crystal	space group	method	wavelength at the reflectance minimum [nm]	reflectance at the local minimum of the reflection spectrum [%]
orthorhombic Y2RhIrAl4	Amm2, orthorhombic	r2SCAN meta-GGA	460	44